DFT results

the (001) orthorhombic NiTi2O5 surface (space group Cmcm, orthorhombic) (4.9 Å thick) was studied in LDA+U, where its largest spin moment on one atom equals 1.706 μB. tetragonal Pd7AlGe2 (space group I4/mmm, tetragonal) was studied in r²SCAN+D3(BJ), where its density of states within about 0.4 eV of the Fermi level equals 0.284 states/eV per atom.